First-principles data

cubic niobium monophosphide [F-43m] by RPBE (remark: doubtful: it includes the strain energy of another functional's geometry) => energy per atom referenced to the I41md structure 904.5 meV atom⁻¹